Simulation summary

- trigonal SrFeCr2O8 (No. 164), -1% uniaxial strain along [11-20]: HSE06 theoretical energy band gap 0.0 eV
- orthorhombic CF3I (No. 64), at 0.5 GPa: r2SCAN+rVV10 reciprocal of the direction-averaged inverse hole effective mass 1.549 m0
- Y3Sb2Bi (P-3m1): r2SCAN-L average DOS within approximately ±0.4 eV of the Fermi level 0.134 states/eV per atom
- triclinic Co2NiIr2Al5 (No. 2), C2/m order: r²SCAN magnetic moment 0.2 Bohr magnetons per atom
- tetragonal Mg2Co2Pb (No. 127): SevenNet-l3i5 (machine-learned potential) (remark: doubtful: it relaxed to a cell whose proportions differ from the given one's by over 8%) arithmetic mean of the Voigt and Reuss shear moduli 22.39 GPa, modulus of elasticity (Hill average) 60.49 GPa, stiffness matrix element C11 114.3 GPa, stiffness matrix element C12 64.75 GPa, stiffness matrix element C13 53.14 GPa, stiffness matrix element C33 68.91 GPa
- cubic Y3HfO (No. 221): MS-PBEl formation energy per atom -1.0 eV atom⁻¹
- tetragonal Sr3V2Se7 (No. 139), at 3 GPa: PBEsol+DMFT highest long-lived on-site d-electron moment in the paramagnetic (PM) phase 1.037 μB, maximum instantaneous local moment of a d shell 2.013 μB, mass enhancement m*/m 1.859
- rhombohedral HfNb2Si2C5 (No. 160): r²SCAN V/N 13 A^3/atom
- Ti4Co5Al (P4/mmm): PBEsol V/N 12 A^3/atom
- triclinic C4H20B4Cl2N2O6 (No. 2), at 1 GPa: rVV10 V/N 9 A^3/atom
- PbGe3Te4 (R-3m): r²SCAN mass per unit volume 6.799 g/cm^3, avg. NN distance r_NN 3.027 Å, a 4.306 Å, c lattice constant 42.69 Å, average Pb-site bond length (6 nearest neighbors) 3.236 Å
- monoclinic La7YO12 (No. 6), at 3 GPa: r²SCAN photon energy at which the absorption coefficient reaches 10 μm⁻¹ 4.555 eV, R(589 nm) 14.59 %, index of refraction at 589 nm 2.236, extinction coefficient at 589 nm 0.000, index of refraction at 193 nm 2.564, extinction coefficient at 193 nm 1.118
- tetragonal Mg2Hg2ZnTe5 (No. 119): r²SCAN formation energy per atom -0.6 eV atom⁻¹
- tetragonal Al3Ni4 (No. 139): MACE-MPA-0 (machine-learned potential) formation energy per atom -0.4 eV atom⁻¹
- monoclinic ScBiO3 (No. 9), +1.5% uniaxial strain along [001], other dimensions held: HSE06 theoretical energy band gap 3.9 eV
- rhombohedral FeZnPb2O6 (No. 146), +1.5% uniaxial strain along [0001]: r²SCAN a 5.455 Å, c lattice constant 14.70 Å, mass per unit volume 8.304 g/cm^3, avg. NN distance r_NN 2.056 Å, shortest center-to-vertex distance in the O coordination polyhedron 1.996 Å, maximum first-shell O–neighbour separation r_max 2.456 Å
- hexagonal KCuSe (No. 194): PBEsol formation energy per atom -0.7 eV atom⁻¹
- tetragonal Re3Pt12Cu (No. 123): HSE06 formation energy per atom 0.0 eV atom⁻¹
- cubic Pb2MgReO6 (No. 225): vdW-DF2 average DOS within approximately ±0.2 eV of the Fermi level 0.381 states/eV per atom
- SeO3 (Cmcm), at 4 GPa: r²SCAN reciprocal of the direction-averaged inverse hole effective mass 2.369 m0
- monoclinic CdPb4Se2Te3 (No. 12), at 1.5 GPa: r²SCAN V/N 30 A^3/atom
- trigonal SrZnBiH (No. 156): PBEsol V/N 22 A^3/atom
- NiAl (R-3m): SevenNet-0 (machine-learned potential) formation energy per atom -0.4 eV atom⁻¹; vs experimental value: NiAl (Pm-3m): formation enthalpy = -118 kJ/mol (ordered)
- PtCu (P213): r²SCAN V/N 14 A^3/atom
- trigonal Li2Ta2SeTe3 (No. 156): SCAN V/N 21 A^3/atom
- cubic krypton (Kr) (No. 225): HSE06+D3 V/N 55 A^3/atom
- MnB2 (P6/mmm), on the lattice of NbB2: WC average DOS within approximately ±0.2 eV of the Fermi level 0.524 states/eV per atom, mean Fermi velocity ⟨v_F⟩ 2.839 10⁵ m/s, spin polarisation in the vicinity of the Fermi level 43.76 %, maximum site-projected spin moment 2.945 μB; vs experimental value: unstrained MnB2 (P6/mmm): ordered moment = 2.6 μB (for Mn, 77 K)
- AgHgSI (Pmma): r²SCAN theoretical direct gap E_g,dir 1.639 eV
- cubic antiperovskite Ba3SnO: r²SCAN minimum optical phonon frequency ω_min at the Γ point (imaginary modes negative) 44.13 cm^-1
- Tl4C2Te5Se (C2): PBEsol (remark: doubtful: the gap is so narrow that the bands may be inverted) reciprocal of the direction-averaged inverse hole effective mass 0.508 m0
- Mo2IrPt5 (Amm2): SOGGA V/N 15 A^3/atom
- tetragonal Mg2Pt9Au (No. 123): rev-vdW-DF2 formation energy per atom -0.4 eV atom⁻¹